compound; symmetry; functional; remark; energy of mixing from Pd2B and Pt2B in the Pnnm structure [meV/atom]
PdPt3B2; Pm, No. 6; LDA; doubtful: it includes the strain energy of another functional's geometry; -14.18